Computed values

At the HSE06 level, the (010) surface of In$_3$BiSe$_6$ in P2$_1$/m (4.1 Å film) shows an electron affinity of 3.92 eV.

According to HSE06, the (10-11) surface of VScO$_3$ in R-3 (8.5 Å film) has an electron affinity of 1.91 eV.

At the LDA level, the (010) surface of ordered Mg$_{0.5}$Cd$_{0.25}$Zn$_{0.25}$Se in Cm (6.3 Å film) shows an electron affinity of 3.84 eV.

According to GGA-PBEsol, the (010) surface of RbSr2TaO5 in Immm (12.5 Å film) has an electron affinity of 2.82 eV.

At the GGA-PBEsol level, the (001) surface of barite (BaSO$_4$) (10.7 Å film) shows an electron affinity of 1.27 eV.

According to TASK, the (100) surface of Al$_2$GaAs$_3$ in Pmn2$_1$ (10.0 Å film) has an electron affinity of 3.95 eV.

According to HSE06, the (100) surface of BiMgBaF in P4/nmm (9.3 Å film) has an electron affinity of 2.19 eV.

According to r²SCAN, the (11-20) surface of B$_3$P$_2$As in P3m1 (9.8 Å film) has an electron affinity of 4.91 eV.